{"formula": "SrNbO3F", "sg": "Cmc21", "xc": "r2SCAN", "E_f [eV atom⁻¹]": -3.4}
{"formula": "Nb2CSe2", "sg": "P-3m1", "xc": "r2SCAN", "flat-surface solar absorptance [%]": 52, "LSPR quality factor −ε′/ε″ (λ = 633 nm)": 0.00, "reflectivity at 633 nm [%]": 41, "visible light transmittance of a film 10 nm thick [%]": 36}